Simulation summary

1. La3Ti on amorphous HfO2: DFT (r2SCAN) (remark: a learned potential made the glass; this method failed a lab check: effective work function on HfO₂) eWF 3.30 eV
2. PtTl deposited on a-SiO2: DFT (r2SCAN) (remark: a learned potential made the glass) eWF 3.80 eV, work function Φ of the detached electrode 3.83 eV, W_sep (unrelaxed) 0.068 J m⁻²
3. BaSi3 deposited on a-HfO2: DFT (r2SCAN) (remark: a learned potential made the glass; this method failed a lab check: effective work function on HfO₂) eWF 3.28 eV
4. W3Al deposited on a-SiO2: DFT (r2SCAN) (remark: a learned potential made the glass) eWF 4.25 eV, work function Φ of the detached electrode 4.24 eV, W_sep (unrelaxed) 1.34 J m⁻²